formula; symmetry; functional; volume [Å³ per atom]
MoV5; No. 65; r²SCAN; 14
RhPt3; R-3m; GGA-PBEsol; 15